DFT results

compound  symmetry  functional  remark  pressure derivative of the band gap [meV/GPa]  theoretical band gap volume deformation potential [eV]  theoretical hydrostatic deformation potential of the lowest direct gap (dE/d ln V) [eV]  bulk modulus (K) [GPa]
SmNaTe2  R-3m, rhombohedral  r2SCAN+rVV10  4f levels left out  -80.3  2.62  1.15  32.7
Tb3Si2S8I  C2/c, monoclinic  r2SCAN  4f levels left out  -8.9  0.52  0.52  58.6